First-principles data

the gas-phase reaction CHI3 → CI3 + H was studied in PBE0-D3(BJ), where its C-H bond length to the leaving ligand in the reactant equals 1.083 Å, its total Mayer-Wiberg bond order to the leaving ligand equals 0.92, its relaxed bond stiffness (inverse compliance) of the bond being cleaved equals 559 N/m, its Σq_Bader over the atoms of the leaving ligand, reactant state equals 0.12 e and its non-ZPE-corrected dissociation energy to fragments in their unrelaxed geometries equals 408 kJ mol⁻¹.